Computed values

At the HSE06 on r2SCAN+rVV10 geometries level, P21/c-phase ZrO2 with 6.25% of the cation sites taken by Y and 3.12% of the anion sites taken by Cl (zero pressure, one Zr30Y2O62Cl2 SQS) (remark: not checked against measurements) shows a calculated band gap (counting any defect levels) of 5.2 eV.
According to PBEsol ΔSCF on r2SCAN+rVV10 geometries, a C atom (bonded to 3 H and C; one of 2 alike) of intact adsorbed SiH3(NEt2) on pristine copper (111) substrate (coverage = 1.14/nm2) (remark: its lab check passed, but had no case like this; the hole is probably overscreened in this small cell) has a binding energy of the C 1s photoemission line (zero at the Fermi level, calibrated using one measured line) of 284.78 eV.
At the B3LYP-D4/C-PCM with no outer waters level, aqueous [CrO3(C2H5NO2)] (tetrahedral, singlet, ligand bound by 1 carboxyl O, protonated at amine N; ligand, in any protonation state: glycinate) shows a N–H bond length for the most positively charged H of 1.029 angstrom, a ZPVE of 245.2 kJ mol⁻¹ and a coordination number of chromium of 4.
According to r2SCAN+rVV10, ZrO2 in the tetragonal P42/nmc structure with Al replacing 6.25% of the cations and Cl replacing 3.12% of the anions (zero pressure, one Zr30Al2O62Cl2 SQS) (remark: not checked against measurements) has a Hill-averaged bulk modulus of 175 GPa and a GH of 53 GPa.